First-principles data

Task: estimate the HSE06 result for Rb₂PtC₂ [P3̄m1].
Answer: theoretical energy gap 1.81 eV

Task: estimate the HSE06 result for TlAgTe [P4/nmm].
Answer: theoretical energy gap 0.95 eV

Q: What does HSE06 give for AlBN2 [P21/c]?
A: The theoretical energy gap is 4.65 eV.

Q: What does r2SCAN+rVV10 give for Li₃AgGe [P6̄m2]?
A: The theoretical energy gap is 0.00 eV.

Q: What does r2SCAN+U give for AcFeMoO₆ [P4/nmm]?
A: The theoretical energy gap is 1.90 eV.

Task: estimate the HSE06 result for CuBr [I4/m].
Answer: theoretical energy gap 3.22 eV
Experiment gives CuBr (sphalerite, F-43m) a band gap of 2.96 eV (298 K).

Q: What does DD-RSH-CAM with spin-orbit coupling give for Zn₃H₂Cl₄ [Fdd2]?
A: The theoretical energy gap is 8.56 eV.

Task: estimate the HSE06 result for BaGd₂F₈ [C2/m].
Answer: theoretical energy gap 9.32 eV

Task: estimate the GW (G0W0 from HSE06) result for antifluorite Rb₂Te (start: HSE06).
Answer: theoretical energy gap 3.87 eV
Experiment gives Rb2Te (phase not stated) a band gap of 3.3 eV.

Q: What does HSE06 give for Pb₂MgF₆ [I4/mmm]?
A: The theoretical energy gap is 6.13 eV.

Q: What does HSE06 give for Cs4CdP2 [R-3m]?
A: The theoretical energy gap is 1.31 eV.

Task: estimate the PBE result for CeOs₂Si₂ [I4/mmm].
Answer: theoretical energy gap 0.00 eV

Q: What does PBE give for LaSn [P4/mmm]?
A: The theoretical energy gap is 0.00 eV.

Task: estimate the HSE06 result for LiRaSF [P4/nmm].
Answer: theoretical energy gap 4.73 eV

Task: estimate the HSE06 result for LiH₃F₃(PF₆) [R3].
Answer: theoretical energy gap 9.97 eV

Task: estimate the LAK result for LiCaP [P6₃/mmc].
Answer: theoretical energy gap 1.84 eV